Computed values

| compound | space group | system | method | remark | result |
|---|---|---|---|---|---|
| Ba2SrBr5Cl | Cm, No. 8 | - | PET-OMAD-S (machine-learned potential) | - | volume 34.5 A^3/atom |
| Cu2IrPt | Fm-3m, No. 225 | fixed PtAgCu2 cell | TM | - | density of states within about 0.2 eV of the Fermi energy 1.428 states/eV per atom; Fermi velocity averaged over the Fermi surface 2.557 10⁵ m/s; spin polarisation of the electronic states near the Fermi level -37.77 %; maximum local spin moment 0.588 μB |
| ordered BeSe0.5Te0.5 | P-4m2, No. 115 | - | B1WC | - | calculated Eg^dir 2.680 eV |
| AgLaTe | P4/nmm, No. 129 | - | HSE06 hybrid DFT | without LO-TO splitting | highest-frequency Γ mode without LO–TO splitting 141 cm⁻¹ |
| ZnPbAs2 | I-42d | at 2 GPa | r²SCAN+rVV10 | - | volume 25.4 A^3/atom |
| Mo2TiZrSi2 | P4mm, No. 99 | - | HSE06 hybrid DFT | - | volume 16.1 A^3/atom |
| InAl3Zn2Zr2 | Fmmm, No. 69 | - | GGA-PBEsol | - | calculated bandgap 0.00 eV |
| CuCrTe4 | P2/m, No. 10 | - | r2SCAN meta-GGA | without LO-TO splitting | highest-frequency Γ mode without LO–TO splitting 238 cm⁻¹ |